C49 zirconium disilicide, neutral B in an interstitial position, 30-atom cell, Si-rich / r2SCAN / formation energy: 2.61 eV
monoclinic ordered Ge₀.₃₇₅Si₀.₆₂₅ [Cm, No. 8], neutral missing Ge atom (site 1 of 3), 32-atom cell, Ge-rich / SevenNet-0 (machine-learned potential) / formation energy: 1.86 eV